Simulation summary

TiVO$_4$(010) (Pc, monoclinic), 13.7 Å thick film / DFT-PBEsol / mean distance to the nearest neighbour 1.836 Å / distance between the film's outermost nuclei 13.28 Å / shortest distance between two atoms 1.730 Å